* O absorbed interstitially just under the Al-terminated Al₃Ti(110) surface, least tightly bound of 4 adsorbed O per cell (5.7 per nm²), incorporated at its most favorable site 2.15 to 5 Å into the slab, with the others kept on the surface: RPBE on rescaled rev-vdW-DF2 geometries (remark: the same calculation in rev-vdW-DF2 missed its lab check on pure metals; reference state: metastable, as a structure with another adatom moved lies lower) energy relative to the adsorbed state O* 1.60 eV
* O absorbed interstitially just under the Al-terminated NiAl(100) surface, least tightly bound of 3 adsorbed O per cell (4.5 per nm²), incorporated at its most favorable site 2.15 to 4.3 Å into the slab, with the others kept on the surface: rev-vdW-DF2 (remark: this method missed its lab check on pure metals; the layer reconstructs the surface, and other reconstructions may be lower; metastable, as a structure with a displaced host atom lies lower) energy relative to the adsorbed state O* 2.99 eV
* interstitial O in the W(110) subsurface, least tightly bound of 3 adsorbed O per cell (5.3 per nm²), incorporated at its most favorable site 2.15 to 4.3 Å into the slab, with the others kept on the surface: BEEF-vdW on rescaled rev-vdW-DF2 geometries (remark: the same calculation in rev-vdW-DF2 missed its lab check on pure metals; not fully relaxed) energy relative to the adsorbed state O* 4.83 eV